LDA run on WS3 [P-421m] (remark: doubtful: it includes the strain energy of another functional's geometry) finished: energy difference ΔE with respect to the P4/nmm phase = -61.43 meV per atom